## Cs2WO(O2)F4 (Cmc21)
r2SCAN meta-GGA results
high-frequency dielectric constant ε_∞ (r2SCAN): 2.37

## Pt2SbTe (P-6m2)
r2SCAN meta-GGA results
incompressibility: 132 GPa